Simulation summary

When a free-standing (001) film of 8 cation layers cut from polar orthorhombic (Pca21) HfO2 (polar axis c, 1×2 cell, with 1 × (O²⁻ added on the positive face and O²⁻ taken off on the negative face) per 52 Å² cell) is calculated with r2SCAN+rVV10 (remark: not checked against measurements), the layer-resolved ECoN, cation layer 1 from the positive (P+) polar surface is 4.8, the layer-resolved ECoN, cation layer 2 from the positive (P+) polar surface is 6.6, the layer-resolved ECoN, cation layer 3 from the positive (P+) polar surface is 6.9, the layer-resolved ECoN, cation layer 4 from the positive (P+) polar surface is 6.8, the layer-resolved ECoN, cation layer 5 from the positive (P+) polar surface is 6.8 and the layer-resolved ECoN, cation layer 6 from the positive (P+) polar surface is 6.8.
We ran r2SCAN+rVV10 on a free-standing (011) slab of polar orthorhombic (Pca21) ZrO₂ with 8 cation layers (c as the polar axis, biaxial strain of +3%, no adsorbates, positive and negative faces defined by the unrelaxed slab's polarization) (remark: not checked against measurements; the film left that phase as it relaxed, and what it became depends on the search) and found that its layer-resolved ECoN, cation layer 1 from the positive (P+) polar surface is 5.3, its layer-resolved ECoN, cation layer 2 from the positive (P+) polar surface is 6.1, its layer-resolved ECoN, cation layer 3 from the positive (P+) polar surface is 5.9, its layer-resolved ECoN, cation layer 4 from the positive (P+) polar surface is 6.0, its layer-resolved ECoN, cation layer 5 from the positive (P+) polar surface is 6.0 and its layer-resolved ECoN, cation layer 6 from the positive (P+) polar surface is 5.9.
We ran r2SCAN+rVV10 on a free-standing (001) slab of polar orthorhombic (Pca21) Hf₀.₅Zr₀.₅O₂ with 8 cation layers ([001] polar axis, layer-by-layer Hf/Zr ordering, in-plane lattice vectors relaxed, as-cut reference areas, adsorbate-free, faces assigned by as-cut polarity) (remark: not checked against measurements; the film left that phase as it relaxed, and what it became depends on the search) and found that its layer-resolved ECoN, cation layer 1 from the positive (P+) polar surface is 5.1, its layer-resolved ECoN, cation layer 2 from the positive (P+) polar surface is 6.2, its layer-resolved ECoN, cation layer 3 from the positive (P+) polar surface is 6.5, its layer-resolved ECoN, cation layer 4 from the positive (P+) polar surface is 6.5, its layer-resolved ECoN, cation layer 5 from the positive (P+) polar surface is 6.5 and its layer-resolved ECoN, cation layer 6 from the positive (P+) polar surface is 6.5.